| Crystal | Case | Method | Remark | Result |
|---|---|---|---|---|
| non-polar orthorhombic (Pbcn) Hf0.5Zr0.5O2 with Ba on 3.12% of the cation sites and Ta on 6.25% of the cation sites | stress-free, one quasi-random Zr15Hf14Ta2BaO64 cell | HSE06 on r²SCAN+rVV10 geometries | not checked against measurements | calculated bandgap (counting any defect levels) 5.61 eV |
| carbon on the oxygen site near the interface of a-HfO2 on a-In3GaZn2O8 | d_int = 0.5 Å (in a-In3GaZn2O8, from interface #1) | HISS | one site in one model; one charge is only metastable; the glass itself may hold the carrier; the same calculation in HSE06 missed its lab check | Fermi level above the amorphous In3GaZn2O8 VBM at which charge states -1 and -2 have equal formation energy 3.55 eV |
| chlorine-terminated m-HfO2(-111) with a Cl surface density of 9.2 nm⁻² | ligand transfer Cl* + CF3COOH → CF3COO* + HCl, which hands CF3COO to a top Hf atom (originally bonded to 4 O and 3 Cl), cell area 1.31 nm² | rev-vdW-DF2//r²SCAN+rVV10 | r2SCAN+rVV10 missed its lab check on barriers; a lower path may exist; includes the strain of a crowded layer | reaction barrier with respect to the adsorbed reactant 1.33 eV; E_TS − E_separated reactants 0.87 eV; maximum energy climb along the path through desorption, from any state to a later one 1.33 eV |
| dissociation of adsorbed CHCHCCHCH into CHCHCCHC* and H* on Al-terminated NiAl(100) | - | r²SCAN+rVV10//rev-vdW-DF2 | the same calculation in rev-vdW-DF2 missed its lab check | activation barrier relative to the adsorbed reactant 2.15 eV |